## a-In-Zn-O (cation ratio In:Zn = 1:1), hydroxyl's O at interstitial H (charge -1; with two electrons trapped on metals)
r2SCAN ΔSCF results
remark: a learned potential made the glass; most sites may ionize in a larger cell; some sites aren't minima in HSE06; most sites include a lasting rearrangement of the glass; most sites are probably less stable than at charge +1
scatter (1σ) of the core-level O 1s binding-energy shift (over 30 sites): 0.44 eV